First-principles data

At the HISS level, F_i in a-In-Ga-Zn-O (In:Ga:Zn = 10:1:1) (remark: a learned potential made the glass; not checked against measurements; a lower hop is often missed; one hop doesn't show how mobile it is; the sites that gave a value needn't be typical) shows a σ over sites of the minimum single-hop migration barrier, F at q = -1 of 0.54 eV.